Calculated properties

According to r2SCAN meta-GGA, an O atom (neighbours Zn at 1.91 Å (which has 3 O), In at 2.24 Å (6 O), In at 2.26 Å (5 O), In at 2.43 Å (4 O); 2.39 Å from the defect) at an O vacancy (charge +1; the missing O was bonded to 1 In and 2 Zn; nearest metals Zn at 1.8 Å, In at 2.0 Å, Zn at 2.3 Å, Zn at 3.4 Å and Zn at 3.5 Å) in amorphous In-Zn oxide (In:Zn = 1:1) (remark: not checked against measurements; a learned potential made the glass; this form is never the stable one in HSE06) has an isotropic component of the ¹⁷O hyperfine tensor of -49.0 MHz, a smallest-magnitude ¹⁷O A-tensor principal component of -37.9 MHz, a ¹⁷O hyperfine tensor eigenvalue of second-largest magnitude of -37.9 MHz and a principal ¹⁷O hyperfine coupling constant of largest magnitude of -71.1 MHz.
According to harmonic transition-state theory on r2SCAN+rVV10//rev-vdW-DF2, SiCl$_{3}$N(CH$_{3}$)$_{2}$* → N(CH$_{3}$)$_{2}$* + SiCl$_{3}$* on the Si-terminated TiSi(210) surface (b < c < a) (remark: the same calculation in rev-vdW-DF2 missed its lab check on barriers; only an estimate, as no saddle converged) has a decadic logarithm of the forward rate coefficient in s⁻¹ at 200 °C of 1.0, a decadic logarithm of the forward rate coefficient in s⁻¹ at 300 °C of 2.9, a decadic logarithm of the forward rate coefficient in s⁻¹ at 400 °C of 4.2, a log10 k$_{b}$ (s⁻¹ per site, unit coverages) at 300 °C of -3.6 and a log10 of the reactive sticking coefficient at 300 °C of -7.0.